* Cd4Te2SeS (#121): r²SCAN+rVV10 E_f -0.61 eV atom⁻¹
* CaCu3O4 (#223): r²SCAN+U E_f -1.45 eV atom⁻¹